Calculated properties

crystal  space group  case  theory  remark  calculated band-gap energy [eV]  lab value
CuNiTaZn  F-43m, no. 216  -  DFT-LDA  -  0.00  -
Hf<sub>2</sub>S<sub>4</sub>Se<sub>4</sub>TaV  C2/m, no. 12  -  rVV10  -  0.00  -
Ti2RuAl  Immm  -  WC  -  0.00  -
LiLa2RuO6  C2/m  -  HSE  not the ground state  2.27  -
HfRuZr<sub>4</sub>  P4/mmm, no. 123  -  GGA-PBEsol  -  0.00  -
Pt<sub>2</sub>Ta<sub>5</sub>Zr  P-4m2, no. 115  -  PBEsol+SOC  -  0.00  -
MoN<sub>2</sub>  P6<sub>3</sub>/mmc, no. 194  P = 15 GPa  WC  -  1.06  -
cubic AlSb  -  -  LAK  -  1.70  band gap = 1.58 eV (indirect)
Mg<sub>5</sub>Pd<sub>2</sub>Sr  Immm, no. 71  -  r²SCAN  -  0.00  -
Al<sub>2</sub>AsP  P3m1, no. 156  P = 2 GPa  r²SCAN  -  2.06  -
C<sub>2</sub>Si<sub>3</sub>  R3m, no. 160  -  HISS  -  0.00  -
HgPbS<sub>2</sub>  P3m1, no. 156  -  MS2  -  0.69  -
Hf<sub>4</sub>InMgNb<sub>4</sub>  Cmmm, no. 65  -  HSE  -  0.00  -
Fe<sub>2</sub>Mn<sub>2</sub>PdPt  P2/m, no. 10  fixed Mn<sub>2</sub>Fe<sub>2</sub>PdNi cell  r²SCAN  -  0.00  -
Cd<sub>3</sub>HgS<sub>4</sub>  P3m1, no. 156  -  rev-vdW-DF2  -  0.46  -
AgV  P4/nmm, no. 129  P = 16 GPa  r²SCAN+SOC  -  0.00  -
B2 VRu  Pm-3m  +4.5% uniaxial strain along [111], other dimensions held  OFR2  -  0.00  unstrained VRu (CsCl type, Pm-3m): band gap = 0 eV (a metal, no gap)
Ni<sub>3</sub>Zn  Pm-3m, no. 221  -  HSE  -  0.00  -
Be<sub>2</sub>SeTe  I-42d, no. 122  under biaxial strain of +2.25% in the (100) plane, other dimensions fixed  HSE  -  2.96  -
Cu<sub>2</sub>MgOSiTe<sub>3</sub>  Cm, no. 8  -  r²SCAN  -  0.22  -
AuCaZn<sub>3</sub>  I4mm, no. 107  -  HSE12s  -  0.00  -
HfIn<sub>3</sub>Y<sub>2</sub>  P4/mmm, no. 123  fixed Sc<sub>2</sub>HfIn<sub>3</sub> cell  HSE  -  0.00  -
MgTe<sub>4</sub>Y<sub>2</sub>  R-3m, no. 166  -  HSE06+D3  -  1.83  -
AgRu<sub>2</sub>  I4/mcm, no. 140  -  r²SCAN+SOC  -  0.00  -